Within r2SCAN with HSE06 band edges, Mn at the Sc position (MnSc) in zircon-type scandium arsenate (optimal growth conditions for forming the defect) (remark: further charges may be stable) is found to have a defect formation energy ΔH_D,q (q = +4, E_F = E_V) of 0.77 eV, a defect formation energy ΔH_D,q (q = +2, E_F = E_V) of -0.07 eV, a defect formation energy ΔH_D,q (q = +1, E_F = E_V) of -0.22 eV and a defect formation energy ΔH_D,q (q = 0, E_F = E_V) of 1.26 eV.